Simulation summary

crystal  space group  theory  result
Ba4N2ICl  R-3m  r2SCAN+rVV10  magnitude of C_Q(I) 244 MHz; highest I NQR frequency 73.3 MHz; Cl-site V_zz 0.89 ×10²¹ V/m²; Cl-site field-gradient asymmetry parameter 0.00; magnitude of C_Q(Cl) 1.75 MHz; highest Cl NQR frequency 0.874 MHz
LaNi2Al10  Cmcm, #63  r2SCAN  mean Bader effective charge Q_B of La 1.18 e; mean Bader effective charge Q_B of Ni -2.11 e; mean Bader effective charge Q_B of Al 0.30 e
Cs2Pa3UO12  R-3m, #166  r2SCAN  U 6d orbital occupancy per atom 1.7; occupied U 6d band centre relative to E_F -2.96 eV; U 5f orbital occupancy per atom 2.4; occupied U 5f band centre relative to E_F -1.73 eV; O 2p orbital occupancy per atom 4.6; occupied O 2p band centre relative to E_F -1.77 eV
mullite-type Bi2Ga2Al2O9  -  r2SCAN  elastic tensor component C44 75.0 GPa; elastic tensor component C55 54.8 GPa; elastic tensor component C66 87.1 GPa
CuSe3O9  Cc, #9  r2SCAN shifted to the HSE06 gap  n(589 nm) at 48° from the a axis 1.76; refractive index n_b at 589 nm 1.80; refractive index n for 589 nm light polarised at 13° to the c axis 1.88
BiInS2  C2/c, #15  r2SCAN+rVV10  reflectivity at 450 nm 30 %; reflectivity at 550 nm 30 %; reflectivity at 633 nm 36 %; reflectivity at 650 nm 38 %
Hf6NiTe2  P-62m, #189  r2SCAN  absorption cross section per unit volume of a small sphere in water from 400 to 700 nm 14 μm²/μm³; absorption cross section per unit volume of a small sphere in water from 700 to 1350 nm 4.3 μm²/μm³
Ba4AgAu  P4/mmm  r2SCAN  local magnetic moment on Ag -0.05 Bohr magnetons; local magnetic moment on Au 0.12 Bohr magnetons